Simulation summary

| formula | space group | theory | calculated min. direct gap [eV] |
|---|---|---|---|
| CaMgPuN3 | P21/m | HSE06 hybrid DFT | 0.75 |